Calculated properties

single Co atom on a suspended 1T-PtSe2 monolayer containing a single Pt vacancy, where it lands from below
functional: r²SCAN+rVV10
remark: this method missed its lab check
z coordinate relative to the sheet's mid-plane: 0.21 Å

one Ti atom on freestanding single-layer h-BN with an isolated N monovacancy, where it lands from above
functional: r²SCAN+rVV10
remark: this method missed its lab check
z coordinate relative to the sheet's mid-plane: 1.80 Å

one Ga atom on free-standing monolayer 1H-MoS2 with one S vacancy in the upper face, where it lands from below
functional: r²SCAN+rVV10
remark: this method missed its lab check
z coordinate relative to the sheet's mid-plane: -3.41 Å

one Li atom on suspended single-layer 1H-MoS2 with one O substituting for S on the upper side, where it lands from below
functional: r²SCAN+rVV10
remark: this method missed its lab check
z coordinate relative to the sheet's mid-plane: -3.06 Å